Simulation summary

Task: estimate the DFT (r2SCAN) result for Ti2Si (I4/mcm, No. 140).
Answer: u_rms of Ti along c at 298 K 0.064 Å, u_rms of Ti perpendicular to c at 298 K 0.062 Å, u_rms of Si along c at 298 K 0.057 Å and u_rms of Si perpendicular to c at 298 K 0.064 Å

Q: What does DFT (r2SCAN) give for BaNdGaO4 (P212121)?
A: The u_rms(Ba) along a at 298 K is 0.088 Å, the rms vibrational amplitude of Ba in the b direction at 298 K is 0.086 Å, the u_rms of Ba along c at 298 K is 0.083 Å, the u_rms(Nd) along a at 298 K is 0.067 Å, the rms vibrational amplitude of Nd in the b direction at 298 K is 0.070 Å and the u_rms of Nd along c at 298 K is 0.067 Å.